Ga3AlN4 (Cm), (010) surface, 6.3 Å film by DFT-PBE (remark: doubtful: it includes the strain energy of another functional's geometry) -> surface energy σ 1.87 J m⁻²
tungsten mononitride (P6₃mc), (10-10)-oriented surface, film thickness 7.6 Å by DFT-PBE -> surface energy σ 1.31 J m⁻²
fcc aluminum, (111)-oriented surface, film thickness 7.0 Å by MACE-MPA-0 (machine-learned potential) -> surface energy σ 0.77 J m⁻² [experiment: Al (fcc, Fm-3m): mean surface energy = 1.1 J/m²]
Pt2Mo-type Ni₂V, (110)-oriented surface, film thickness 10.2 Å by DFT (LDA) (remark: doubtful: it includes the strain energy of another functional's geometry) -> surface energy σ 2.96 J m⁻²